Simulation summary

Q: What does r2SCAN+rVV10 give for the band of the O-H stretch of weakly hydrogen-bonded OH bonded to Hf and Si (mixed with the O-H stretch of hydrogen-bonded OH bonded to Si; one mode per cell) at the reacting site after the step O-HfCl3* + glycol → O-HfCl2(OCH2CH2OH)* + HCl (earlier: HfCl4 binds at O-H and loses Cl as HCl) on α-cristobalite SiO2(101) with 4.9 single silanols per nm² (1.6 nm² cell) (remark: the product may have lower forms)?
A: The average length of the bonds undergoing the stretching vibration is 0.971 Å, the Cartesian force constant of the bonded pair projected onto the bond axis is 45.7 eV/Å², the proportion of the band due to the named motion is 77 % and the H-bond length d(H···O) is 2.60 Å.